Computed values

Calculations on monoclinic Ni5Mn4Al6Ge3O24 (C2/m, no. 12) with r²SCAN yield a calculated electronic band gap of 2.4 eV.
With r²SCAN, we obtain for monoclinic Ti4Ru3Cu3 (P2/m, no. 10) a calculated electronic band gap of 0.0 eV.
With HSE, we obtain for KIn3Al4Se8 (P1) a calculated electronic band gap of 1.8 eV.
With r2SCAN+rVV10, we obtain for K4CdO3 (Imm2) a calculated electronic band gap of 1.6 eV.
Calculations on P2O5 (C2) with DD-RSH-CAM yield a calculated electronic band gap of 10.1 eV. When P2O5 (amorphous) is measured, the optical gap is 8.6 eV (UV absorption edge).
With r2SCAN+rVV10, we obtain for trigonal Sn2TaO6 (P-3, no. 147) a calculated electronic band gap of 1.8 eV.
With r²SCAN, we obtain for triclinic PtAu2ZrO5 (P-1, no. 2) a calculated electronic band gap of 0.1 eV.
Calculations on C15 TiFe2 with r²SCAN yield a calculated electronic band gap of 0.0 eV.